First-principles data

Task: estimate the PET-OMat-S (machine-learned potential) result for In4NPSb2 [I-4].
Answer: Θ_D (elastic) 233.0 K

Q: What does DFT (PBEsol) give for Cd3HgZn2Te6 [Cm] (+1% biaxial strain in the (100) plane)?
A: The elastic strain energy is 0.920 meV per atom and the average in-plane normal stress (+ tensile, − compressive) is 0.457 GPa.

Task: estimate the hybrid DFT (HSE06) result for TaNiSi [F-43m] (remark: without LO-TO splitting).
Answer: highest-frequency Γ mode without LO–TO splitting 312 cm⁻¹

Q: What does DFT (r2SCAN) give for alpha-germanium nitride (+3.6% biaxial strain in the (11-20) plane)?
A: The ε_s is 9.6.
In experiments on Ge3N4 (amorphous), the static permittivity is 8 (film, vapor deposited, average over growth temperatures).

Task: estimate the DFT (LDA) result for CaOF [C2/m, No. 12].
Answer: ⟨ε_∞⟩ 2.752 and long-wavelength refractive index n_∞ averaged over polarisation directions 1.659

Q: What does DFT (r2SCAN) give for RbKPtF6 [P312, No. 149] (remark: without LO-TO splitting)?
A: The highest-frequency Γ mode without LO–TO splitting is 583 cm⁻¹.

Task: estimate the DFT (PBEsol) result for ZrNiGe [Pnma, No. 62] (on the lattice of TiNiGe).
Answer: theoretical energy gap 0.00 eV

Task: estimate the MACE-MPA-0 (machine-learned potential) result for MgHg2ZnTe4 [Pmm2, No. 25].
Answer: lowest zone-center optical phonon frequency (negative if imaginary) 27.47 cm⁻¹